Computed values

crystal, symmetry, system, functional, result
Ba-Au-In compound BaAuIn, #187, at the lattice parameters of BaPdIn, SG4, "basal-plane resistivity scaling figure of merit (ρ_0λ) 16.46 10⁻¹⁶ Ω m²; bulk resistivity × MFP, c direction 12.77 10⁻¹⁶ Ω m²"
Au-In-Ga compound AuInGa2, #123, -, DFT (PBEsol), "basal-plane resistivity scaling figure of merit (ρ_0λ) 7.819 10⁻¹⁶ Ω m²; bulk resistivity × MFP, c direction 8.131 10⁻¹⁶ Ω m²; ν_H 0.440; aggregate compressional wave velocity V_P 2.776 km s⁻¹; isotropic aggregate V_S 0.911 km s⁻¹; Debye temperature from elastic constants 115.0 K"
TiNbC2 (titanium niobium carbide), #166, -, DFT (r2SCAN), "basal-plane resistivity scaling figure of merit (ρ_0λ) 9.856 10⁻¹⁶ Ω m²; bulk resistivity × MFP, c direction 9.635 10⁻¹⁶ Ω m²"
Mg-Pt-Zn compound Mg2PtZn, #225, -, DFT (PBEsol), "basal-plane resistivity scaling figure of merit (ρ_0λ) 9.341 10⁻¹⁶ Ω m²; bulk resistivity × MFP, c direction 9.454 10⁻¹⁶ Ω m²"